First-principles data

At the HSE06 hybrid DFT level, Al on Hf's site next to N on O's site in HfZrO4 (space group Pc) (polar orthorhombic phase, Hf and Zr in alternate (001) planes, charge +3, spin 1/2, on the O site with 2 Hf and 1 Zr at a mean 2.11 Å, about C1 symmetry, nucleus: Zr with 7 O at 2.05 to 2.32 Å, 3.11 Å from the atom with the most spin) (remark: the isotropic part lacks core polarization) shows an anisotropic component (A∥ − A_iso)/2 of the ⁹¹Zr hyperfine tensor of -3.13 MHz.
According to HSE06 hybrid DFT, Ge on Cd's site in zinc-blende CdTe (space group F-43m) (in its lowest form at each charge) (remark: not checked against measurements) has a formation energy relative to the unstrained crystal at -1.5% hydrostatic volume strain, defect charge 0 of 27 meV, a formation energy relative to the unstrained crystal at +1.5% hydrostatic volume strain, defect charge 0 of -26 meV, a strain-induced shift in formation energy under -2% in-plane biaxial strain on (001), charge state q = 0 of 16 meV, a strain-induced shift in formation energy under +2% in-plane biaxial strain on (001), charge state q = 0 of -32 meV, a change in defect formation energy at -1% strain under uniaxial stress along [110], charge state 0 of 3 meV and a change in defect formation energy at +1% strain under uniaxial stress along [110], charge state 0 of -10 meV.
At the ωB97X-D3(BJ) level, gaseous YH(tBu)2 (name: bis(tert-butyl)hydridoyttrium) shows a distance from central Y to ligand H of 2.027 Å, a distance from central Y to ligand C of 2.309 Å, a θ(C–Y–C) of 120 °, a smallest C–Y–H bond angle of 118 ° and a largest C–Y–H bond angle of 119 °.
According to PBE0-D3(BJ)//ωB97X-D3(BJ), the gas-phase dissociation Mg(NHMe)(NEtMe) → Mg(NEtMe) + NHMe (remark: not checked against measurements) has a 0 K bond dissociation energy of 2.97 eV.
At the LAK on r²SCAN geometries level, a Ga atom (with a share of the trapped electrons; neighbours O at 1.81, 1.89 and 1.91 Å; nearest metal In at 2.48 Å; 2.23 Å from the defect) at an O vacancy holding one H (charge -1; as H on metal; the missing O was bonded to 1 In and 2 Ga; nearest metals In at 1.8 Å, Ga at 2.0 Å, Ga at 2.2 Å, Ga at 3.3 Å and Ga at 3.5 Å) in amorphous In-Ga-O with In:Ga = 1:5 (remark: such values missed their lab check; a learned potential made the glass; metals trap two of the electrons, and in HSE06 such forms are almost never as stable as charge +1) shows a ⁷¹Ga NMR quadrupolar coupling parameter C_Q of -25.5 MHz and an EFG tensor asymmetry of 0.17.
According to r2SCAN meta-GGA, interstitial O near the interface of amorphous SiO2 on amorphous InGaZnO4 (model 2) (4.0 Å into the amorphous InGaZnO4 from interface 2, bonded to 2 In + 1 Zn at charge +2, bonded to 2 In + 1 Zn at charge -2) (remark: one site in one model; shallow levels aren't counted; the defect moves or rebonds away from this site) has a preferred charge state for a Fermi level at the valence band top of amorphous InGaZnO4 of 1 e and a stable charge q with the Fermi energy at the amorphous InGaZnO4 conduction-band edge of -2 e.
According to HSE06 hybrid DFT, vanadium (V, which isn't a vacancy) on Hf's site in monoclinic HfO2 (space group P21/c) (charge -2, spin 3/2, about C1 symmetry, nucleus: O with 3 Hf at 2.09 to 2.19 Å and 1 V at 2.20 Å, 2.2 Å from the atom with the most spin) has a ¹⁷O HFC principal value A_ii (lowest in magnitude) of 1.14 MHz, a ¹⁷O principal hyperfine coupling constant (middle by magnitude) of 1.56 MHz, a largest-magnitude principal value of the ¹⁷O hyperfine tensor of 2.25 MHz and a core spin-polarisation contribution to A_iso(¹⁷O) of 0.17 MHz.
According to r²SCAN+rVV10, Ru(EtCp)2 adsorbed on bare GaN(10-10) (coverage 0.55 per nm², intact) (remark: partly dissociated, with a bond stretched by over 18%) has a shortest interfacial Ru-Ga bond, adsorbate Ru to substrate Ga of 2.52 Å, a shortest interfacial C-N bond, adsorbate C to substrate N of 1.48 Å, a largest Δd(Ru-C) on adsorption of 0.574 Å, a largest-magnitude change in C-C bond length on adsorption (signed) of 0.093 Å and a largest Δd(C-H) on adsorption of 0.059 Å.
At the HSE06 hybrid DFT level, Sc at a substitutional site (Sc_C) in diamond (C) (charge 0, spin 1/2, about Cs symmetry, nucleus: C with 4 C at 1.46 to 1.56 Å, 1.46 Å from the atom with the most spin, mean of 2 alike) shows a ¹³C hyperfine tensor eigenvalue with the smallest absolute value of -5.84 MHz, a middle principal component of the carbon-13 HFC tensor (ordered by magnitude) of -8.12 MHz, a principal ¹³C hyperfine coupling constant of largest magnitude of -9.34 MHz and a part of the ¹³C hyperfine constant a_iso due to core-electron spin polarization of 0.91 MHz.
At the harmonic transition-state theory on RPBE//rev-vdW-DF2 level, the bond-breaking step (CH3)2NNH2* → CH3N(CH2)NH2* + hydrogen adatom on ruthenium (0001) with a preadsorbed C2H5 density of 4.9 nm⁻² (1.02 nm² cell) (remark: the layer has a lower arrangement that the search missed; the search may have missed a lower arrangement of the layer; may be too fast, as any rise to the separated fragments isn't counted; the reactant is unbound in this method, so this means little) shows a log10 of the forward rate coefficient in s⁻¹ at 200 °C of 2.1, a log10 of the forward rate coefficient in s⁻¹ at 300 °C of 3.9 and a log10 of the forward rate coefficient in s⁻¹ at 400 °C of 5.2.
At the r2SCAN meta-GGA level, Ti_Ni at the Σ5 (210)[001] STGB of CsCl-type NiAl (one solute atom per 0.73 nm²) (remark: not checked against measurements; the host has moments that may be an artifact) shows an effect of solute on work of separation, per solute atom, Rice-Wang (positive = cohesion-enhancing, negative = embrittling), ground-state solute site on either fracture surface of -0.79 eV, a change in ideal work of separation per area, solute in its most stable free-surface site on either side of -0.17 J/m2 and a FS segregation energy of the solute from a substitutional site in bulk NiAl, minimum-energy site on either fracture surface (negative = bound) of -1.88 eV.
According to r²SCAN-D4/SMD//B3LYP-D4 with no outer waters, the aqueous conversion of [Co(C2H7O7P2)(H2O)4]²⁺ (octahedral, singlet, ligand bound by 2 phosphoryl O, protonated at alcohol O and phosphoryl O ×3) to [Co(C2H7O7P2)(H2O)5]²⁺ (octahedral, singlet, ligand bound by 1 phosphoryl O, protonated at alcohol O and phosphoryl O ×3) (balanced by liquid water; ligand, in any protonation state: 1-hydroxyethane-1,1-diphosphonate) (remark: not checked against measurements) has a ΔG⦵ at 25 °C of 8.0 kJ/mol.
According to HSE06 hybrid DFT, a Si dangling bond (backed by three Si) with added NH2 near the interface of nitrided SiO2 on Si(001) (1.4 Å into the Si from interface 1) (remark: one site in one model; shallow levels aren't counted; a lower structure may be missing; its depth differs with its charge) has a thermodynamically stable charge state across the entire band gap of Si of 0.00 e.
According to G0W0@ωB97X-D3(BJ)//ωB97X-D3(BJ), gaseous Si(SH)3 (name: tris(sulfanyl)silicon) (remark: not checked against measurements) has an ionization energy of occupied level 13, counted from the highest, degenerate levels grouped of 23.6 eV.
According to r²SCAN ΔSCF on r²SCAN+rVV10 geometries, an O atom (bonded to C) of intact adsorbed tricarbonyl(1,3-cyclohexadiene)ruthenium on Mo(110) with half a monolayer of O adsorbed at three-fold hollows in a (2×1) pattern (coverage 0.89 per nm²) (remark: not checked against measurements; a bond of the surface opens) has a core-level O 1s binding-energy shift (relative to O bonded to C in gaseous Ru(chd)(CO)3, after adding the adsorbate-free surface's work function) of -1.36 eV and an initial-state part of the O 1s shift (relative to O bonded to C in gaseous Ru(chd)(CO)3, after adding the adsorbate-free surface's work function) of 0.74 eV.
According to PBE0-D3(BJ)/SMD//B3LYP-D4 with no outer waters, the ligand substitution [Hf(OH)2(H2O)6]²⁺ + C4H6O5 ⇄ [Hf(C4H4O5)(H2O)5]²⁺ + 3 H2O in aqueous medium (ligand, in any protonation state: L-malate) (remark: not checked against measurements, and ωB97M-V/SMD's mean absolute error on binding constants is 9.3 log units) has a log K at 25 °C of 8.6.
At the r2SCAN meta-GGA level, an ordered alloy with chromium at a site fraction x = 1/8 on the titanium sublattice of TiN (space group Fm-3m) (neutral Ti7CrN8 cell of symmetry Fm-3m, in tension along [100], other stresses relaxed) (remark: the magnetic moment jumps along the path) shows a strain energy at 1% tensile strain of 1.6 meV per atom, a strain energy at 2.5% tensile strain of 9.3 meV per atom, a strain energy at 5% tensile strain of 33.5 meV per atom, a strain energy at 6.2% tensile strain of 49.6 meV per atom and a strain energy at 7% tensile strain of 60.8 meV per atom.
At the r²SCAN+rVV10 level, Na-doped polar orthorhombic Hf0.5Zr0.5O2 (Pca2₁) with Na on 6.25% of cation sites and charge-compensating vacancies on 4.69% of O sites (stress-free, one quasi-random Hf15Zr15Na2O61 cell) (remark: not checked against measurements) shows a bulk modulus (Voigt–Reuss–Hill average) of 195 GPa and a VRH shear modulus of 84 GPa.
According to optB88-vdW//rev-vdW-DF2, Cu(P(CH3)3) adsorbed on Al/Cu-terminated θ-CuAl2(101) (remark: the same calculation in rev-vdW-DF2 missed its lab check) has a formation energy referenced to solid Cu and gas-phase CH4, PH3 and H2 of -0.16 eV.
At the DFT (PBEsol) level, the band of the O-H stretch of hydrogen-bonded OH bonded to Si (one mode per cell) at the reacting site after the step O-SiMe3* + HfCl4 → O-HfCl3* + SiMe3Cl (earlier: SiMe3(NMe2) binds at O-H and loses NMe2 as HNMe2) on Q³ α-cristobalite SiO2(101) surface (4.9 SiOH nm⁻²) (1.6 nm² cell) (remark: not checked against measurements; the product may have lower forms) shows an infrared intensity per cell for polarization perpendicular to the surface of 130 km/mol.
At the r2SCAN meta-GGA level, the 12 O atoms (those within 4 Å of the defect) at an O vacancy holding one H (charge +1; as H on metal; the missing O was bonded to 1 Ga and 2 Zn; nearest metals Ga at 1.7 Å, Zn at 1.9 Å, Zn at 2.1 Å, Ga at 3.2 Å and Zn at 3.2 Å) in amorphous Ga-Zn oxide (Ga:Zn = 1:5) (remark: not checked against measurements; a learned potential made the glass; without the cell's charged background, about 0.2 eV higher per unit of positive charge) shows an average initial-state O 1s BE shift vs. the same atoms in the defect-free cell of 0.15 eV.
According to ωB97M-V//ωB97X-D3(BJ), the gas-phase formation of SiF3N(CH3)2 and HF from SiF4 and HN(CH3)2 by protonolysis (remark: this method missed its lab check on activation energies) has a ΔH‡(298 K) relative to separated reactants on the singlet surface of 80.2 kJ/mol.
At the r²SCAN+rVV10 level, polar orthorhombic (Pca21) HfO2 with Mg on 3.12% of the cation sites and W on 3.12% of the cation sites (stress-free, one quasi-random Hf30MgWO64 cell) shows a ρ of 10.364 g cm⁻³ and an effective IR-active phonon frequency of 307 cm^-1.
According to r2SCAN meta-GGA, an In atom (with a share of the trapped electrons; neighbours O at 2.08, 2.26 and 2.45 Å; H at 2.03 Å; nearest metal Ga at 2.71 Å; 1.5 Å from the defect) at an O vacancy with one H 2.7 Å away (charge -1; as H on metal; the missing O was bonded to 2 In and 1 Ga; the metals nearest to the vacant site are In at 1.5 Å, Ga at 1.7 Å, In at 2.9 Å, Zn at 3.2 Å and In at 3.3 Å) in amorphous 3:1:1 indium-gallium-zinc oxide (remark: a learned potential made the glass; metals trap two of the electrons, and in HSE06 such forms are almost never as stable as charge +1; includes a lasting rearrangement of the glass) has an increase in s-electron count within the atomic sphere relative to the same atom without the defect of 0.17.